Crystal & Symmetry & Case & Theory & Remark & Result \\
\hline
amorphous multicomponent oxide with In, Ga and Zn cations in a mole ratio of 2:1:1 & - & Zn atom (bonded to 4 O; 3.50 Å from the defect) at an O vacancy (charge +2; the missing O was bonded to 2 In, 1 Ga and 1 Zn; nearest metals Zn at 2.2 Å, Ga at 2.4 Å, In at 2.4 Å, In at 2.6 Å and Zn at 3.5 Å) & LAK on r2SCAN geometries & such values missed their lab check; a learned potential made the glass & ⁶⁷Zn quadrupole coupling constant (C_Q) 20.4 MHz \\
non-crystalline Si$_{3}$N$_{4}$ with 4.3 surface NH$_{2}$ and 4.3 surface NH per square nanometer & - & reaction Ru(tmm)(CO)3 → Ru(tmm)(CO)2* + CO (Ru(tmm)(CO)3 = tricarbonyl(trimethylenemethane)ruthenium) at a full inhibitor layer of butanal (bound by butanal → C4H8O*; 0.9 per nm²), 1.16 nm² slab cell, gas phase at 10 Pa & transition-state theory on ωB97M-V//r2SCAN+rVV10 & not checked against measurements; its edge-sharing tetrahedra may be unusually reactive; one patch of a glass that a learned potential made; the slab has a lower form; with estimated vibrations & E$_{a}$,des of the gaseous product at 250 °C (Arrhenius) 0.30 eV; log10 k$_{des}$ (k$_{des}$ in s⁻¹) for the gaseous product at 250 °C 11.4 \\
B4 ZnO & - & silver at the zinc position (Ag$_{\mathrm{Zn}}$), charge 0, spin 1/2, about C3v symmetry, nucleus: Zn with 4 O at 1.96 to 2.00 Å, 3.26 Å from the atom with the most spin, mean of 3 alike & r2SCAN on HSE06 geometries & - & quadrupole coupling constant of ⁶⁷Zn 8.04 MHz; spin density integrated over the atom's Voronoi cell 0.004 electrons \\
amorphous multicomponent oxide with In, Ga and Zn cations in a mole ratio of 1:2:1 & - & Ga atom (bonded to 4 O; 3.89 Å from the defect) at an O vacancy (charge 0; the missing O was bonded to 2 Ga and 1 Zn; nearest metals Zn at 1.6 Å, Ga at 1.6 Å, Ga at 1.6 Å, Ga at 3.1 Å and Ga at 3.3 Å) & LAK on r2SCAN geometries & such values missed their lab check; a learned potential made the glass; the sign means little, as η is near 1 & NQCC C_Q for Ga-71 12.3 MHz \\
an isolated pair of neutral Cu and Cs atoms & - & lowest electronic state found, the interaction energy over the bare nuclei's repulsion & scalar-relativistic r2SCAN & not checked against measurements & screening function φ(0.8 Å) 0.0154; screening function φ(0.9 Å) 0.0104; screening function φ(1 Å) 0.00707; screening function φ(1.1 Å) 0.00486; screening function φ(1.2 Å) 0.00339; screening function φ(1.3 Å) 0.00237 \\
phosphorus-doped oxide (PSG) with 1 P per 8 Si (Si$_{32}$P$_{4}$O$_{74}$ cell) & - & reaction P=O + HF → P(F)-OH of one molecule with one P=O bond, at one 1.45 Å bond picked for a low transition state, with the attacked P bonded to 4 O, and the double bond's O to 1 P, before the molecule comes & r2SCAN+rVV10 & the glass is a bond-switching model & Bader charge on the attacked P atom 3.77 e; double-bond O Bader charge -1.47 e \\
amorphous In-Ga-Zn oxide (In:Ga:Zn = 5:1:6) & - & O atom (of a hydroxyl; neighbours Ga at 2.05 Å (which has 5 O), Zn at 2.12 Å (5 O), In at 2.22 Å (5 O); H at 0.984 Å; 0.98 Å from the defect) at interstitial H (charge +1; as a hydroxyl; nearest metals Zn at 2.6 Å, Ga at 2.7 Å, Zn at 2.8 Å, Zn at 2.8 Å and In at 2.9 Å), 1 eV broadening, energy scale calibrated to ZnO's measured peak & r2SCAN with a full core hole & not checked against measurements; a learned potential made the glass & oxygen K-edge photoabsorption cross section at peak 1 of 3 1.04 Mb; absolute height of the 2nd of 3 peaks in the oxygen K-edge absorption spectrum 1.29 Mb; oxygen K-edge X-ray absorption cross section at peak 3 of 3 0.46 Mb \\
Co(CO)$_{3}$(NO) on Ru(0001) precovered with 0.25 ML O in hcp sites, (2×2) cell & - & coverage 0.99 × 10¹⁴ cm⁻², molecular state & r2SCAN+rVV10 & not checked against measurements & adsorption energy (negative if bound) -3.55 eV \\
zinc-blende ZnSe & F$\bar{4}$3m & chromium in an interstitial position (Cr$_{\mathrm{i}}$), each chemical potential set to the energy per atom of the pure element & r2SCAN with HSE06 band edges & a lower state may be missing; not checked against measurements & defect formation energy E^f for a mid-gap Fermi level 1.69 eV; equilibrium charge state for a mid-gap Fermi level 1 e \\
gas-phase reaction SiH(CH3)3 → Si(CH3)3 + H & - & - & r2SCAN-D4//PBE0-D3(BJ) & not checked against measurements & ΔH$_{r}$(T = 298 K) 375.7 kJ/mol \\
amorphous multicomponent oxide with In, Ga and Zn cations in a mole ratio of 2:1:3 & - & metal with a share of the trapped electrons at interstitial H (charge -1; with two electrons trapped on metals) & LAK on r2SCAN geometries & such values missed their lab check, which had only other elements; a learned potential made the glass; some sites may ionize in a larger cell; most sites include a lasting rearrangement of the glass; most sites are probably less stable than at charge +1 & average magnitude of C_Q = e²qQ/h for ¹¹⁵In over 6 sites where the species is In 291 MHz; smallest absolute ¹¹⁵In quadrupole coupling constant C_Q among 6 sites where the atom is In 172 MHz; upper end of the range of ¹¹⁵In C_Q magnitudes at 6 indium sites 388 MHz; 1σ spread in the magnitude of C_Q(¹¹⁵In) across 6 In sites 78 MHz \\
adlayer of Cp on Al/Ni-terminated NiAl(110) & - & supercell area of 0.94 nm² & RPBE//rev-vdW-DF2 & not checked against measurements & ΔE$_{f}$ per adsorbate at 1.1 nm^-2 vs. CH$_{4}$(g) and H$_{2}$(g), mean 7.09 eV; ΔE$_{f}$ per adsorbate at 2.1 nm^-2 vs. CH$_{4}$(g) and H$_{2}$(g), mean 7.23 eV; ΔE$_{f}$ per adsorbate at 3.2 nm^-2 vs. CH$_{4}$(g) and H$_{2}$(g), mean 7.31 eV; ΔE$_{f}$ per adsorbate at 4.3 nm^-2 vs. CH$_{4}$(g) and H$_{2}$(g), mean 7.54 eV; ΔE$_{f}$ per adsorbate at 5.3 nm^-2 vs. CH$_{4}$(g) and H$_{2}$(g), mean 8.15 eV \\